AgGaSe2O8 (space group #12) was studied in PET-MAD-S 1.6 (machine-learned potential), where its incompressibility equals 52 GPa.
MgCdPt2In2 (space group #115) (+1% biaxial strain in the (001) plane) was studied in r²SCAN (remark: without LO-TO splitting), where its highest optical phonon frequency at Γ equals 246 1/cm.
Within LDA, titanium monofluoride (space group #166) (-2% biaxial strain in the (0001) plane) is found to have a DOS near EF (about ±0.2 eV) of 0.336 states/eV per atom and an average Fermi velocity of 1.961 10⁵ m/s.
Within PET-MAD-S 1.6 (machine-learned potential), BaSr3AsGe3 (space group #25) is found to have an incompressibility of 39 GPa.